Simulation summary

Compound	System	Theory	Remark	Energy relative to AbA BaaB stacking [meV per unit cell]	Interlayer separation measured between the facing planes of atoms [angstrom]	Change in electrostatic potential from the bottom vacuum to the top vacuum [mV]
bilayer of GaSe-type Ga2SSe (S-Ga-Ga-Se from the bottom) on H-MoTe2 in AbA AccA stacking	site letters run upward, cations lowercase and anions uppercase, layers constrained to equal in-plane lattice constants	r2SCAN+rVV10	not checked against measurements	71.94	4.030	241.3